When NdGaO3 (space group Pnma) is calculated with RPBE, the length of lattice vector a is 5.682 angstrom, the lattice parameter b is 7.874 angstrom and the lattice parameter c is 5.510 angstrom. In the lab, NdGaO3 (Pnma) shows a = 3.841 Å (perovskite, pseudocubic lattice parameter, on the paper's own axes).